DFT results

1. CuInMgPt(110) surface (F4̄3m), 6.7 Å film: HSEsol mean density of states in a window of roughly ±0.2 eV centred on EF 0.363 states/eV per atom
2. CrMoN₄W₂ (P6̄m2): HSE06 hybrid DFT mean density of states in a window of roughly ±0.2 eV centred on EF 0.396 states/eV per atom
3. Ir3Al4 (R-3m), (0001) surface, 6.7 Å film: HSE06 hybrid DFT mean density of states in a window of roughly ±0.2 eV centred on EF 0.363 states/eV per atom
4. CuGe₄Zr₂(001) surface (Cmcm), 7.5 Å film: r2SCAN meta-GGA mean density of states in a window of roughly ±0.2 eV centred on EF 0.422 states/eV per atom
5. Ge9C (R3m), (11-20) surface, 5.8 Å film: HSE06 hybrid DFT mean density of states in a window of roughly ±0.2 eV centred on EF 0.184 states/eV per atom
6. MgRu₂V (P4/mmm): HISS mean density of states in a window of roughly ±0.2 eV centred on EF 0.413 states/eV per atom, ⟨vF⟩ 5.537 10⁵ m/s
7. Au₇Ga₂Zn₂(010) surface (Imm2), 18.5 Å film: r2SCAN+SOC mean density of states in a window of roughly ±0.2 eV centred on EF 0.275 states/eV per atom
8. Al₆Cu₃Sr₂, film with its surfaces parallel to the (101̄0) planes, about 13 Å thick (on the ordered crystal's own axes), with Au for the outermost Cu: MGGAC mean density of states in a window of roughly ±0.2 eV centred on EF 0.353 states/eV per atom